{"formula": "Zn-doped tetragonal (P42/nmc) Hf₀.₅Zr₀.₅O₂ with Zn on 3.12% of cation sites and compensating vacancies on 1.56% of O sites", "case": "clamped to the polar phase's (111) plane at +2% biaxial strain, in its own lowest orientation, one quasi-random Zr16Hf15ZnO63 cell", "xc": "LDA", "remark": "not checked against measurements; the tetragonal cell is distorted, and is tetragonal only on average", "average high-frequency dielectric constant ε_∞": 5.28}
{"formula": "monoclinic (P21/c) Hf0.5Zr0.5O2 with N on 3.12% of the anion sites and F on 3.12% of the anion sites", "case": "stress-free, one quasi-random Hf16Zr16O60N2F2 cell", "xc": "LDA", "remark": "not checked against measurements", "average high-frequency dielectric constant ε_∞": 5.17}
{"formula": "tetragonal (P42/nmc) phase of ZrO₂ with cation-site Al on 3.12% of cation sites and anion-site Cl on 1.56% of anion sites", "case": "stress-free, one quasi-random Zr31AlO63Cl cell", "xc": "r²SCAN+rVV10", "remark": "not checked against measurements", "average high-frequency dielectric constant ε_∞": 5.05}
{"formula": "P42/nmc HfO₂ containing 3.12 cation% Al, 3.12 cation% Sc and compensating vacancies on 1.56% of O sites", "case": "stress-free, one quasi-random Hf30AlScO63 cell", "xc": "LDA", "remark": "not checked against measurements; the tetragonal cell is distorted, and is tetragonal only on average", "average high-frequency dielectric constant ε_∞": 5.08}
{"formula": "(Y, W) co-doped monoclinic ZrO₂ (P21/c) with 6.25% Y and 3.12% W on the cation sites", "case": "stress-free, one quasi-random Zr29Y2WO64 cell", "xc": "PBEsol", "remark": "not checked against measurements", "average high-frequency dielectric constant ε_∞": 5.32}
{"formula": "tetragonal (P42/nmc) HfO2 with V on 12.5% of the cation sites and N on 6.25% of the anion sites", "case": "stress-free, one quasi-random Hf28V4O60N4 cell", "xc": "HSE06", "remark": "not checked against measurements; the tetragonal cell is distorted, and is tetragonal only on average", "average high-frequency dielectric constant ε_∞": 4.72}
{"formula": "Ca/Nb co-doped tetragonal HfO₂ (P42/nmc) with 6.25% Ca and 12.5% Nb on the cation sites", "case": "stress-free, one quasi-random Hf26Nb4Ca2O64 cell", "xc": "r2SCAN", "remark": "not checked against measurements; the tetragonal cell is distorted, and is tetragonal only on average; the cell is held, and may deform if free", "average high-frequency dielectric constant ε_∞": 4.76}
{"formula": "polar Pca2₁ phase of ZrO₂ with 6.25 cat.% Y and 3.12 cat.% Mo", "case": "stress-free, one quasi-random Zr29Y2MoO64 cell", "xc": "LDA", "remark": "not checked against measurements", "average high-frequency dielectric constant ε_∞": 5.58}
{"formula": "polar orthorhombic Hf₀.₅Zr₀.₅O₂ whose cation sites are 6.25% Al and 3.12% Ti, with 1.56% of the O sites vacant to compensate", "case": "stress-free, one quasi-random Zr15Hf14Al2TiO63 cell", "xc": "PBEsol", "remark": "not checked against measurements", "average high-frequency dielectric constant ε_∞": 5.27}
{"formula": "Ba-doped tetragonal (P42/nmc) Hf₀.₅Zr₀.₅O₂ with Ba on 6.25% of cation sites and compensating vacancies on 3.12% of O sites", "case": "clamped to the polar phase's (001) plane at 0% biaxial strain, in its own lowest orientation, one quasi-random Hf15Zr15Ba2O62 cell", "xc": "LDA", "remark": "not checked against measurements; the tetragonal cell is distorted, and is tetragonal only on average", "average high-frequency dielectric constant ε_∞": 5.25}
{"formula": "polar Pca2₁ phase of HfO₂ with 3.12 cat.% Sr and 3.12 cat.% Mo", "case": "stress-free, one quasi-random Hf30SrMoO64 cell", "xc": "r²SCAN+rVV10", "remark": "not checked against measurements", "average high-frequency dielectric constant ε_∞": 4.85}
{"formula": "lanthanum and fluorine co-doped monoclinic Hf₀.₅Zr₀.₅O₂ (P21/c) with cation-site and anion-site dopant fractions of 12.5% and 6.25% respectively", "case": "stress-free, one quasi-random Hf14Zr14La4O60F4 cell", "xc": "HSE06", "remark": "not checked against measurements", "average high-frequency dielectric constant ε_∞": 4.22}
{"formula": "scandium and chlorine co-doped monoclinic Hf₀.₅Zr₀.₅O₂ (P21/c) with cation-site and anion-site dopant fractions of 6.25% and 3.12% respectively", "case": "stress-free, one quasi-random Hf15Zr15Sc2O62Cl2 cell", "xc": "HSE06", "remark": "not checked against measurements", "average high-frequency dielectric constant ε_∞": 4.45}
{"formula": "monoclinic (P21/c) HfO2 with Sc on 3.12% of the cation sites and V on 3.12% of the cation sites", "case": "stress-free, one quasi-random Hf30ScVO64 cell", "xc": "PBEsol", "remark": "not checked against measurements", "average high-frequency dielectric constant ε_∞": 5.14}
{"formula": "lanthanum and hydrogen co-doped monoclinic HfO₂ (P21/c) with cation-site and anion-site dopant fractions of 6.25% and 3.12% respectively", "case": "stress-free, one quasi-random Hf30La2O62H2 cell", "xc": "r²SCAN+rVV10", "remark": "not checked against measurements", "average high-frequency dielectric constant ε_∞": 4.61}
{"formula": "tetragonal (P42/nmc) ZrO2 with Ho on 6.25% of the cation sites and compensating vacancies on 1.56% of the O sites", "case": "stress-free, one quasi-random Zr30Ho2O63 cell", "xc": "LDA", "remark": "not checked against measurements", "average high-frequency dielectric constant ε_∞": 5.52}